VPd3 (P63/mmc), (0001) surface, 4.4 Å film by PBEsol+SOC => mean density of states in a window of roughly ±0.2 eV centred on E_F 1.255 states/eV per atom, largest atomic spin magnetic moment 1.405 μ_B, maximum on-site orbital magnetic moment (absolute value) 0.026 μ_B
HgSbAs (R3m) by TM => mean density of states in a window of roughly ±0.2 eV centred on E_F 0.295 states/eV per atom, average electron speed at the Fermi level 7.831 10⁵ m/s
Sc6NiZn5 (010) (Cmmm, orthorhombic), 20.8 Å slab by HISS => mean density of states in a window of roughly ±0.2 eV centred on E_F 0.507 states/eV per atom
ordered NbAs0.5P0.5 (010) (Imm2, orthorhombic), 5.1 Å slab by GGA-PBEsol => mean density of states in a window of roughly ±0.2 eV centred on E_F 0.971 states/eV per atom